DFT results

Q: What does LAK on r2SCAN geometries give for an H atom (of a hydroxyl; nearest O at 0.969 and 2.29 Å; its O has Zn at 2.03 Å (which has 5 O), Zn at 2.05 Å (4 O), In at 2.26 Å (6 O)) at interstitial H (charge +1; as a hydroxyl; nearest metals Zn at 2.4 Å, Zn at 2.4 Å, Zn at 2.5 Å, Zn at 2.6 Å and In at 2.8 Å) in amorphous ternary oxide containing indium and zinc in a mole ratio of 1 to 2 (remark: such values missed their lab check, which had only other elements; a learned potential made the glass)?
A: The ²H QCC (C_Q) is 0.293 MHz and the η (EFG) is 0.01.

Task: estimate the LAK on r2SCAN geometries result for an H atom (neighbours Zn at 1.65 Å (which has 3 O), In at 1.97 Å (5 O); nearest O at 2.69 and 2.82 Å) at an O vacancy holding one H (charge +1; as H on metal; the missing O was bonded to 3 In and 1 Zn; nearest metals Zn at 1.8 Å, In at 2.2 Å, In at 2.3 Å, In at 2.8 Å and In at 2.9 Å) in amorphous ternary oxide containing indium and zinc in a mole ratio of 1 to 1 (remark: such values missed their lab check, which had only other elements; a learned potential made the glass).
Answer: ²H QCC (C_Q) 0.045 MHz and η (EFG) 0.83

Task: estimate the LAK on r2SCAN geometries result for an H atom (neighbours Ga at 1.58 Å (which has 3 O), Zn at 2.02 Å (3 O), Zn at 2.15 Å (4 O); nearest O at 2.37 and 2.72 Å) at an O vacancy holding one H (charge -1; as H on metal; the missing O was bonded to 1 Ga and 3 Zn; nearest metals Ga at 1.8 Å, Zn at 2.0 Å, Zn at 2.0 Å, Zn at 2.6 Å and In at 3.3 Å) in amorphous In-Ga-Zn oxide (In:Ga:Zn = 1:3:6) (remark: such values missed their lab check, which had only other elements; a learned potential made the glass; it may ionize in a larger cell; metals trap two of the electrons, and in HSE06 such forms are almost never as stable as charge +1).
Answer: ²H QCC (C_Q) 0.076 MHz and η (EFG) 0.27

Task: estimate the DFT-r2SCAN result for an H atom (neighbours Zn at 1.60 Å (which has 3 O), Zn at 1.67 Å (3 O); nearest O at 2.58 and 2.85 Å) at interstitial H (charge -1; as H on metal; nearest metals Zn at 1.6 Å, Zn at 1.7 Å, Ga at 2.7 Å, Zn at 3.0 Å and Ga at 3.5 Å) in amorphous ternary oxide containing gallium and zinc in a mole ratio of 1 to 2 (remark: such values missed their lab check, which had only other elements; a learned potential made the glass; usually not the lowest form at this charge; includes a lasting rearrangement of the glass).
Answer: ²H QCC (C_Q) 0.067 MHz and η (EFG) 0.59

Task: estimate the LAK on r2SCAN geometries result for an H atom (of a hydroxyl; nearest O at 0.967 and 2.62 Å; its O has Ga at 2.05 Å (which has 3 O), Zn at 2.08 Å (4 O), Ga at 2.15 Å (5 O)) at interstitial H (charge -1; as a hydroxyl; nearest metals Ga at 2.5 Å, Ga at 2.6 Å, Zn at 2.6 Å, Zn at 2.9 Å and Zn at 3.4 Å) in amorphous ternary oxide containing gallium and zinc in a mole ratio of 1 to 1 (remark: such values missed their lab check, which had only other elements; a learned potential made the glass; metals trap two of the electrons; includes a lasting rearrangement of the glass).
Answer: ²H QCC (C_Q) 0.297 MHz and η (EFG) 0.04

Q: What does HSE06 on r2SCAN geometries give for an H atom (neighbours Ga at 1.71 Å (which has 4 O), Zn at 1.74 Å (4 O); nearest O at 2.56 and 2.57 Å) at interstitial H (charge -1; as H on metal; nearest metals Ga at 1.7 Å, Zn at 1.7 Å, Ga at 3.0 Å, Ga at 3.1 Å and Ga at 3.2 Å) in amorphous Ga-Zn oxide (Ga:Zn = 5:1) (remark: such values missed their lab check, which had only other elements; a learned potential made the glass; usually not the lowest form at this charge; includes a lasting rearrangement of the glass)?
A: The ²H QCC (C_Q) is 0.072 MHz and the η (EFG) is 0.15.

Q: What does HSE06 on r2SCAN geometries give for an H atom (neighbours In at 1.77 Å (which has 5 O); nearest O at 2.38 and 2.50 Å) at interstitial H (charge -1; as H on metal; nearest metals In at 1.8 Å, Ga at 2.3 Å, Ga at 2.5 Å, In at 3.0 Å and In at 3.1 Å) in amorphous In-Ga oxide (In:Ga = 1:2) (remark: such values missed their lab check, which had only other elements; a learned potential made the glass; usually not the lowest form at this charge)?
A: The ²H QCC (C_Q) is 0.057 MHz and the η (EFG) is 0.05.

Q: What does DFT-r2SCAN give for an H atom (neighbours In at 1.85 Å (which has 4 O), In at 1.97 Å (3 O); nearest O at 2.43 and 2.56 Å) at an O vacancy with one H 3.1 Å away (charge -1; as H on metal; the missing O was bonded to 3 In; the metals nearest to the vacant site are In at 1.5 Å, In at 2.1 Å, In at 2.4 Å, Zn at 2.4 Å and In at 3.6 Å) in amorphous ternary oxide containing indium and zinc in a mole ratio of 2 to 1 (remark: such values missed their lab check, which had only other elements; a learned potential made the glass; it may ionize in a larger cell; metals trap two of the electrons, and in HSE06 such forms are almost never as stable as charge +1; includes a lasting rearrangement of the glass)?
A: The ²H QCC (C_Q) is 0.053 MHz and the η (EFG) is 0.31.

Task: estimate the LAK on r2SCAN geometries result for an H atom (neighbours Zn at 1.64 Å (which has 3 O), Zn at 1.65 Å (3 O); nearest O at 2.67 and 2.73 Å) at an O vacancy holding one H (charge -1; as H on metal; the missing O was bonded to 1 In and 3 Zn; nearest metals Zn at 1.9 Å, Zn at 2.0 Å, Zn at 2.1 Å, In at 2.2 Å and Zn at 3.1 Å) in amorphous ternary oxide containing indium and zinc in a mole ratio of 1 to 3 (remark: such values missed their lab check, which had only other elements; a learned potential made the glass; it may ionize in a larger cell; metals trap two of the electrons, and in HSE06 such forms are almost never as stable as charge +1).
Answer: ²H QCC (C_Q) 0.084 MHz and η (EFG) 0.26

Q: What does HSE06 on r2SCAN geometries give for an H atom (neighbours Zn at 1.68 Å (which has 4 O), In at 1.79 Å (4 O); nearest O at 2.44 and 2.48 Å) at an O vacancy holding one H (charge +1; as H on metal; the missing O was bonded to 2 In and 2 Zn; nearest metals Zn at 1.5 Å, In at 2.2 Å, In at 2.3 Å, Zn at 2.3 Å and Zn at 3.4 Å) in amorphous 3:1:1 indium-gallium-zinc oxide (remark: such values missed their lab check, which had only other elements; a learned potential made the glass)?
A: The ²H QCC (C_Q) is 0.053 MHz and the η (EFG) is 0.70.

Task: estimate the HSE06 on r2SCAN geometries result for an H atom (neighbours Zn at 1.62 Å (which has 3 O), In at 2.11 Å (6 O); nearest O at 2.48 and 2.64 Å) at an O vacancy with one H 2.2 Å away (charge -1; as H on metal; the missing O was bonded to 2 Ga and 1 Zn; the metals nearest to the vacant site are Ga at 1.6 Å, Ga at 1.6 Å, Zn at 2.1 Å, Ga at 3.2 Å and Zn at 3.4 Å) in a-InGaZnO$_{4}$ (cooling rate 3 K/ps) (remark: such values missed their lab check, which had only other elements; a learned potential made the glass; metals trap two of the electrons, and in HSE06 such forms are almost never as stable as charge +1).
Answer: ²H QCC (C_Q) 0.046 MHz and η (EFG) 0.41

Task: estimate the LAK on r2SCAN geometries result for an H atom (of a hydroxyl; nearest O at 0.979 and 1.89 Å; its O has In at 2.19 Å (which has 6 O), In at 2.34 Å (6 O), In at 2.49 Å (6 O)) at interstitial H (charge +1; as a hydroxyl; nearest metals In at 2.5 Å, In at 2.7 Å, In at 2.7 Å, In at 2.8 Å and In at 2.9 Å) in amorphous ternary oxide containing indium and gallium in a mole ratio of 2 to 1 (remark: such values missed their lab check, which had only other elements; a learned potential made the glass).
Answer: ²H QCC (C_Q) 0.250 MHz and η (EFG) 0.06

Task: estimate the HSE06 on r2SCAN geometries result for an H atom (neighbours Ga at 1.56 Å (which has 3 O), Zn at 2.21 Å (3 O); nearest O at 2.59 and 2.72 Å) at interstitial H (charge -1; as H on metal; nearest metals Ga at 1.6 Å, Zn at 2.2 Å, Zn at 2.6 Å, Ga at 3.1 Å and Ga at 3.2 Å) in amorphous 1:2:1 indium-gallium-zinc oxide (remark: such values missed their lab check, which had only other elements; a learned potential made the glass; usually not the lowest form at this charge; includes a lasting rearrangement of the glass).
Answer: ²H QCC (C_Q) 0.073 MHz and η (EFG) 0.17

Task: estimate the DFT-r2SCAN result for an H atom (neighbours Zn at 1.61 Å (which has 3 O), Ga at 1.72 Å (4 O); nearest O at 2.46 and 2.59 Å) at interstitial H (charge -1; as H on metal; nearest metals Zn at 1.6 Å, Ga at 1.7 Å, Ga at 3.1 Å, Zn at 3.2 Å and Zn at 3.4 Å) in amorphous ternary oxide containing gallium and zinc in a mole ratio of 1 to 5 (remark: such values missed their lab check, which had only other elements; a learned potential made the glass; usually not the lowest form at this charge).
Answer: ²H QCC (C_Q) 0.079 MHz and η (EFG) 0.26

Q: What does HSE06 on r2SCAN geometries give for an H atom (neighbours Ga at 1.51 Å (which has 3 O); nearest O at 2.34 and 2.48 Å) at an O vacancy holding one H (charge -1; as H on metal; the missing O was bonded to 2 In and 2 Ga; nearest metals In at 1.6 Å, In at 2.1 Å, Ga at 2.2 Å, Ga at 2.3 Å and Zn at 3.4 Å) in amorphous In-Ga-Zn oxide (In:Ga:Zn = 2:3:1) (remark: such values missed their lab check, which had only other elements; a learned potential made the glass; metals trap two of the electrons, and in HSE06 such forms are almost never as stable as charge +1)?
A: The ²H QCC (C_Q) is 0.088 MHz and the η (EFG) is 0.03.

Task: estimate the HSE06 on r2SCAN geometries result for an H atom (neighbours Ga at 1.55 Å (which has 3 O), In at 2.09 Å (3 O); nearest O at 2.81 and 2.84 Å) at an O vacancy holding one H (charge -1; as H on metal; the missing O was bonded to 1 In, 1 Ga and 1 Zn; nearest metals Ga at 1.7 Å, In at 2.2 Å, Zn at 2.4 Å, Zn at 3.1 Å and Zn at 3.2 Å) in amorphous 1:1:2 indium-gallium-zinc oxide (remark: such values missed their lab check, which had only other elements; a learned potential made the glass; it may ionize in a larger cell; metals trap two of the electrons, and in HSE06 such forms are almost never as stable as charge +1).
Answer: ²H QCC (C_Q) 0.096 MHz and η (EFG) 0.04